Crystal & Space group & Case & Theory & Result \\
\hline
intermetallic IrCoAl2 & Fm-3m & (110) facet, 4.1-Å-thick slab & PBEsol & mean nearest-neighbour (NN) spacing 2.516 Å; slab thickness between the outermost nuclei 2.221 Å; min. internuclear distance 2.511 Å \\
InGaP2 & Pmc21 & - & PBE+D3 & mean atomic volume 23.2 Å³ per atom \\
Ge2SbAlTe5 & P3m1 & - & rev-vdW-DF2 & theoretical HOMO-LUMO energy gap ΔEHL 0.106 eV \\
Ge3SSeTe & P3m1 & neutral missing selenium atom, vs. pure elements, 24 atoms/cell & PBEsol & defect formation enthalpy ΔHf 2.16 eV \\